Task: estimate the DFT-LDA result for a (1 1 0)-oriented tetragonal Pb3SeSn2Te4 surface (No. 139) (9.5 Å film).
Answer: specific surface energy 0.34 J/m2

Q: What does HSEsol give for a (0 1 0)-oriented monoclinic BTe4Zr4 surface (No. 12) (5.6 Å film) (remark: doubtful: it includes the strain energy of another functional's geometry)?
A: The specific surface energy is 1.17 J/m2.

Q: What does vdW-DF2 give for a (0 1 0)-oriented monoclinic Ba2CI2N2 surface (No. 12) (4.7 Å film) (remark: doubtful: it includes the strain energy of another functional's geometry)?
A: The specific surface energy is 0.30 J/m2.

Task: estimate the DFT (PBEsol) result for a (0 0 1)-oriented monoclinic AmI2 surface (No. 14) (11.4 Å film).
Answer: specific surface energy 0.30 J/m2

Task: estimate the HSE06 hybrid DFT result for the (100) surface of InAl2As2Sb (I-4m2) (10.6 Å film).
Answer: specific surface energy 0.64 J/m2

Q: What does SevenNet-0 (machine-learned potential) give for a (1 0 1)-oriented tetragonal Pd5Rh surface (No. 123) (10.6 Å film)?
A: The specific surface energy is 1.43 J/m2.

Q: What does r2SCAN meta-GGA give for a (1 1 0)-oriented tetragonal RuTi2W surface (No. 123) (8.7 Å film)?
A: The specific surface energy is 2.81 J/m2.

Task: estimate the PET-MAD-S 1.6 (machine-learned potential) result for a (1 0 0)-oriented tetragonal ordered In0.4Ga0.6Sb surface (No. 119) (6.7 Å film).
Answer: specific surface energy 0.53 J/m2

Task: estimate the PET-MAD-S 1.6 (machine-learned potential) result for a (0 0 1)-oriented orthorhombic AgInSr3 surface (No. 63) (5.6 Å film).
Answer: specific surface energy 0.48 J/m2

Task: estimate the HSE06 hybrid DFT result for a (0 0 1)-oriented orthorhombic Mg2PtSr surface (No. 63) (4.1 Å film) (remark: doubtful: it includes the strain energy of another functional's geometry).
Answer: specific surface energy 0.73 J/m2

Task: estimate the r2SCAN+SOC result for a (10-10)-oriented hexagonal Al3Ir2RhZr3 surface (No. 189) (18.3 Å film) (remark: doubtful: it includes the strain energy of another functional's geometry).
Answer: specific surface energy 2.22 J/m2

Task: estimate the rev-vdW-DF2 result for the (110) surface of ScV2 (I4/mmm) (9.0 Å film) (remark: doubtful: it includes the strain energy of another functional's geometry).
Answer: specific surface energy 2.09 J/m2

Q: What does r2SCAN+SOC give for a (10-10)-oriented hexagonal InPtTh surface (No. 189) (6.5 Å film) (remark: doubtful: it includes the strain energy of another functional's geometry)?
A: The specific surface energy is 1.55 J/m2.

Q: What does optB88-vdW give for a (1 1 0)-oriented tetragonal AgRhTi4 surface (No. 123) (6.4 Å film) (remark: doubtful: it includes the strain energy of another functional's geometry)?
A: The specific surface energy is 2.26 J/m2.

Q: What does PET-OMat-S (machine-learned potential) give for a (11-20)-oriented rhombohedral B2PSb surface (No. 160) (3.5 Å film)?
A: The specific surface energy is 0.80 J/m2.

Task: estimate the HSEsol result for a (1 0 0)-oriented monoclinic Co3Pt4W2 surface (No. 12) (12.1 Å film) (remark: doubtful: it includes the strain energy of another functional's geometry).
Answer: specific surface energy 3.09 J/m2

Task: estimate the optB86b-vdW result for a (1 1 0)-oriented cubic AgAuSb surface (No. 216) (18.2 Å film) (remark: doubtful: it includes the strain energy of another functional's geometry).
Answer: specific surface energy 0.69 J/m2

Q: What does HSE06 hybrid DFT give for a (1 0 0)-oriented orthorhombic GeIn5 surface (No. 65) (10.6 Å film) (remark: doubtful: it includes the strain energy of another functional's geometry)?
A: The specific surface energy is 0.30 J/m2.

Task: estimate the revTPSS result for a (1 0 0)-oriented tetragonal FH5Rb2Si surface (No. 107) (11.4 Å film) (remark: doubtful: it includes the strain energy of another functional's geometry).
Answer: specific surface energy 0.17 J/m2

Q: What does r2SCAN meta-GGA give for a (1 0 0)-oriented tetragonal Ag2BaGaSn surface (No. 129) (11.8 Å film)?
A: The specific surface energy is 0.72 J/m2.

Task: estimate the optPBE-vdW result for the (10-10) surface of YbZnSn (P63mc) (11.9 Å film) (remark: doubtful: it includes the strain energy of another functional's geometry).
Answer: specific surface energy 1.22 J/m2

Q: What does optB88-vdW give for a (11-20)-oriented trigonal LaLi2NaP2 surface (No. 164) (6.4 Å film) (remark: doubtful: it includes the strain energy of another functional's geometry)?
A: The specific surface energy is 1.12 J/m2.

Q: What does DFT (PBEsol) give for a (1 1 0)-oriented orthorhombic MoNb2W2 surface (No. 42) (7.8 Å film)?
A: The specific surface energy is 3.32 J/m2.

Task: estimate the r2SCAN meta-GGA result for a (11-20)-oriented monoclinic AlIn4P4Sb surface (No. 8) (4.2 Å film).
Answer: specific surface energy 0.48 J/m2